## KLaSiSe4 (P21)
r2SCAN results
ρ: 4.16 g/cm³
formation energy with respect to competing phases: -45 meV atom⁻¹
atomization energy per atom: 4.30 eV atom⁻¹

## La7Rh3 (P63mc)
r2SCAN results
ρ: 7.24 g/cm³
formation energy with respect to competing phases: -15 meV atom⁻¹
atomization energy per atom: 4.96 eV atom⁻¹
Fermi-level density of states: 1.04 per eV per atom